Calculated properties

DFT-r2SCAN predicts that monoclinic hafnium zirconium nitride (Hf₂Zr₃N₄) in C2/m has a net spin moment of 0.0 μ_B/atom. HSEsol predicts that tetragonal Al₂SeO₆ in P4₂/mnm has a net spin moment of 0.0 μ_B/atom. r2SCAN+rVV10 predicts that olivine-type LiScSiO₄ has a net spin moment of 0.0 μ_B/atom. DFT-HSE06 predicts that tetragonal LuAg₁₆Ga₇B₈Se₃₂ in I4̄ has a net spin moment of 0.0 μ_B/atom. r2SCAN+rVV10 predicts that tetragonal HoAgBi₂ intermetallic in P4/nmm (remark: 4f moments left out) has a net spin moment of 0.0 μ_B/atom. DFT-r2SCAN predicts that orthorhombic niobium gallium germanide (NbGaGe) in Fdd2 has a net spin moment of 0.0 μ_B/atom. DFT-r2SCAN predicts that tetragonal Hf₃In₄ intermetallic in P4/mbm has a net spin moment of 0.0 μ_B/atom. r2SCAN+rVV10 gives SrHgIn3 in I4mm a net spin moment of 0.0 μ_B/atom.